DFT results

SiO2 on 4H-SiC(11-20), added Si atom (bonded to 4 Si at 2.15 to 2.17 Å; 3.7 Å into the 4H-SiC from the interface) at Si on C's site (charge 0; 3.7 Å into the 4H-SiC from the interface) in a stack
functional: r2SCAN ΔSCF on HSE06 geometries
remark: atoms' shifts narrowly missed their lab check; one small model of the interface; the frozen core made Si's shifts 12% too large in test molecules
Si 2p BE shift (reference: mean peak position inside defect-free 4H-SiC): -3.04 eV

SiO2/Si(001) (model 3), Si atom (bonded to 3 Si at 2.35 to 2.46 Å; 2.4 Å from the defect's centre; 2.5 Å into the Si from the interface) at a Si vacancy with added 2 H (charge 0; 3.4 Å into the Si from the interface) in a stack
functional: HSE06 ΔSCF
remark: atoms' shifts narrowly missed their lab check; one small model of the interface; the frozen core made Si's shifts 12% too large in test molecules
BE(Si 2p) − mean BE(Si 2p inside defect-free Si): 0.02 eV